Sn2OS3 in P63mc by r2SCAN+rVV10 → calculated density 4.83 g/cm3, energy relative to competing phases 178 meV atom⁻¹, cohesive energy of the solid 3.87 eV per atom
ordered Li2BaFeAlAs2.5P0.5 in Pmm2 by r2SCAN → calculated density 4.49 g/cm3, cohesive energy of the solid 3.63 eV per atom